Simulation summary

PET-OMat-S (machine-learned potential) predicts that PdCu2 [C2/m] (at 8 gigapascals) (remark: without LO-TO splitting) has a top optical phonon of 259 cm-1. DFT (PBEsol) gives VPt2 [Cmcm] (remark: without LO-TO splitting) a top optical phonon of 226 cm-1. DFT (r2SCAN) predicts that Co2LiSn [Fm-3m] (remark: without LO-TO splitting) has a top optical phonon of 432 cm-1. r2SCAN+D3(BJ) predicts that Mg4ZnSe5 [I4/m] (remark: without LO-TO splitting) has a top optical phonon of 244 cm-1. DFT (r2SCAN) gives BaAu2Sn2 [I4/mmm] (remark: without LO-TO splitting) a top optical phonon of 134 cm-1. PET-OMat-S (machine-learned potential) gives GaAlNAs [P2221] (remark: without LO-TO splitting) a top optical phonon of 520 cm-1. PET-MAD-S 1.6 (machine-learned potential) predicts that Ca2CdSe2F2 [P-4m2] (remark: without LO-TO splitting) has a top optical phonon of 339 cm-1. HSE06+D3(BJ) predicts that TaSnS2Se2 [P3m1] (remark: without LO-TO splitting) has a top optical phonon of 381 cm-1.